Simulation summary

compound & symmetry & theory & result \\
\hline
β-Ge3N4 & P63/m & PBE0@PBE & computed energy gap 4.2 eV \\
Hf2Ta3N5 & R-3m & PBEsol & D_calc 14.91 g cm⁻³; average distance from each atom to its closest neighbor 2.202 Å; a-axis lattice constant 3.128 Å; lattice constant c 38.24 Å; Ta-site bond length averaged over the 6 nearest neighbours 2.194 Å \\